First-principles data

At the PET-OMat-S+D3(BJ) (machine-learned potential) level, ordered Cd₀.₅Zn₀.₅Se (space group P4̄m2) shows a cell volume per atom of 25.5 A^3/atom.